DFT results

aqueous cleavage of the Si-H bond of Si(SiH3)(CH3)(OH)-H (a cluster model of silicon with carbon) by HF2⁻, with 3 extra explicit water molecules and 1 M etchant, via an associative route / PBE0-D3(BJ)/SMD//B3LYP-D4 (remark: this method missed its lab check; the change with temperature is unreliable) / log10(k_Eyring/s⁻¹) per bond at 80 °C with 1 mol/L etchant 2.1
H-covered (11-20) surface of 4H-SiC, reaction SiH3(g) + H* → SiH4(g) (abstraction by a radical) at a surface Si atom, slab model with a 1.07 nm² lateral cell / rev-vdW-DF2//r2SCAN+rVV10 (remark: not checked against measurements) / pre-reaction adsorption energy, negative when bound -0.21 eV / energy of the separated products relative to the separated reactants -0.13 eV / energy of reaction from isolated reactants to adsorbed products, before any product desorbs -0.31 eV / energy needed to release the adsorbed product into the gas phase 0.18 eV